Computed values

| Formula | Space group | Method | Result |
|---|---|---|---|
| AuPd$_2$Sr$_5$ | I4/mcm | DFT (r2SCAN) | Au NQCC (absolute value) 215 MHz; highest Au NQR frequency 107 MHz |
| Au$_2$SrBr$_8$ | I422 | r2SCAN+rVV10 | Au NQCC (absolute value) 12.6 MHz; highest Au NQR frequency 6.29 MHz |
| AuLaOTe | Cmme | DFT (r2SCAN) | Au NQCC (absolute value) 370 MHz; highest Au NQR frequency 189 MHz |
| CrO$_2$F$_2$ | C2/m | r2SCAN+rVV10 | O NQCC (absolute value) 13.3 MHz; highest O NQR frequency 3.70 MHz; electric field gradient V$_{zz}$ at F -8.61 ×10²¹ V/m²; asymmetry parameter of the electric field gradient at F 0.78 |
| HgLa$_2$I$_6$ | P$\bar{3}$1m | r2SCAN+rVV10 | Hg NQCC (absolute value) 2.78 MHz; highest Hg NQR frequency 1.39 MHz |
| SnAu$_2$Ba | R$\bar{3}$m | DFT (r2SCAN) | Au NQCC (absolute value) 288 MHz; highest Au NQR frequency 144 MHz |
| Ga$_9$Ir$_2$Ca | P6/mmm | DFT (r2SCAN) | Ir NQCC (absolute value) 91.0 MHz; highest Ir NQR frequency 45.5 MHz |
| OsMg$_2$Li$_3$O$_6$ | C2/m | DFT (r2SCAN) | Os NQCC (absolute value) 66.2 MHz; highest Os NQR frequency 34.1 MHz |